Computed values

Q: What does r²SCAN give for V3Mn2Al (space group P4mm, no. 99)?
A: The interband part of Im ε(ω) at a photon energy of 3 eV is 24 and the interband part of Im ε(ω) at a photon energy of 5 eV is 9.2.

Q: What does r2SCAN+rVV10 give for Cs2HgBr (space group Cmcm, no. 63)?
A: The interband part of Im ε(ω) at a photon energy of 0.5 eV is 1.9, the interband part of Im ε(ω) at a photon energy of 0.75 eV is 2.3, the interband part of Im ε(ω) at a photon energy of 1 eV is 3.1, the interband part of Im ε(ω) at a photon energy of 1.25 eV is 3.1, the interband part of Im ε(ω) at a photon energy of 1.5 eV is 3.2 and the interband part of Im ε(ω) at a photon energy of 2 eV is 2.2.

Task: estimate the r²SCAN result for La5PdGa2 (space group Pbam, no. 55).
Answer: interband part of Im ε(ω) at a photon energy of 0.5 eV 78, interband part of Im ε(ω) at a photon energy of 0.75 eV 57, interband part of Im ε(ω) at a photon energy of 1 eV 42, interband part of Im ε(ω) at a photon energy of 1.25 eV 31, interband part of Im ε(ω) at a photon energy of 1.5 eV 25 and interband part of Im ε(ω) at a photon energy of 2 eV 19

Q: What does r²SCAN give for Sc4Ni2Ga5 (space group P2/m, no. 10)?
A: The interband part of Im ε(ω) at a photon energy of 0.5 eV is 97, the interband part of Im ε(ω) at a photon energy of 0.75 eV is 55, the interband part of Im ε(ω) at a photon energy of 1 eV is 39, the interband part of Im ε(ω) at a photon energy of 1.25 eV is 30, the interband part of Im ε(ω) at a photon energy of 1.5 eV is 22 and the interband part of Im ε(ω) at a photon energy of 2 eV is 15.

Q: What does r²SCAN give for Ni3Cu3Zn2B (space group P-62m, no. 189)?
A: The interband part of Im ε(ω) at a photon energy of 3 eV is 11 and the interband part of Im ε(ω) at a photon energy of 5 eV is 7.0.

Task: estimate the r²SCAN result for Sc2Cu2Sb (space group P4/mbm).
Answer: interband part of Im ε(ω) at a photon energy of 3 eV 13 and interband part of Im ε(ω) at a photon energy of 5 eV 6.7

Q: What does r²SCAN give for ordered Hf0.5Zr1.5BiP (space group P3m1, no. 156)?
A: The interband part of Im ε(ω) at a photon energy of 3 eV is 17 and the interband part of Im ε(ω) at a photon energy of 5 eV is 8.8.

Task: estimate the r²SCAN result for YPt2Sn (space group P63/mmc).
Answer: interband part of Im ε(ω) at a photon energy of 0.5 eV 38, interband part of Im ε(ω) at a photon energy of 0.75 eV 20, interband part of Im ε(ω) at a photon energy of 1 eV 39, interband part of Im ε(ω) at a photon energy of 1.25 eV 27, interband part of Im ε(ω) at a photon energy of 1.5 eV 15 and interband part of Im ε(ω) at a photon energy of 2 eV 11

Task: estimate the r²SCAN result for ordered LaPt2Sn0.5Ge1.5 (space group P-4m2, no. 115).
Answer: interband part of Im ε(ω) at a photon energy of 0.5 eV 56, interband part of Im ε(ω) at a photon energy of 0.75 eV 37, interband part of Im ε(ω) at a photon energy of 1 eV 27, interband part of Im ε(ω) at a photon energy of 1.25 eV 21, interband part of Im ε(ω) at a photon energy of 1.5 eV 18 and interband part of Im ε(ω) at a photon energy of 2 eV 13

Task: estimate the r²SCAN result for Cu6Zn8Si (space group R-3, no. 148).
Answer: interband part of Im ε(ω) at a photon energy of 3 eV 13 and interband part of Im ε(ω) at a photon energy of 5 eV 5.7

Task: estimate the r²SCAN result for VCoPdPt (space group I-4m2).
Answer: interband part of Im ε(ω) at a photon energy of 0.5 eV 51, interband part of Im ε(ω) at a photon energy of 0.75 eV 58, interband part of Im ε(ω) at a photon energy of 1 eV 52, interband part of Im ε(ω) at a photon energy of 1.25 eV 54, interband part of Im ε(ω) at a photon energy of 1.5 eV 48 and interband part of Im ε(ω) at a photon energy of 2 eV 32

Q: What does r²SCAN give for CaIrSi (space group P4/nmm)?
A: The interband part of Im ε(ω) at a photon energy of 3 eV is 7.7 and the interband part of Im ε(ω) at a photon energy of 5 eV is 6.6.